DFT results

| Compound | System | Functional | Remark | Isotropic hyperfine interaction with the ²⁹Si nucleus [MHz] | Axial component b of the ²⁹Si hyperfine tensor (A∥ = a + 2b) [MHz] |
|---|---|---|---|---|---|
| diamond cubic silicon | Rh substitutional (Rh<sub>Si</sub>), charge 0, spin 1/2, about C3v symmetry, nucleus: Si with 4 Si at 2.35 to 2.36 Å, 3.79 Å from the atom with the most spin, mean of 3 alike | r2SCAN on HSE06 geometries | sensitive to the k-mesh; the isotropic part lacks core polarization | -26.2 | -3.62 |
| 3C-silicon carbide | C-site B (B<sub>C</sub>), 3C polytype, charge 0, spin 1/2, about C1 symmetry, nucleus: Si with 3 C at 1.88 to 1.91 Å and 1 B at 1.93 Å, 1.93 Å from the atom with the most spin | PBEsol on HSE06 geometries | the isotropic part lacks core polarization | 6.66 | -2.44 |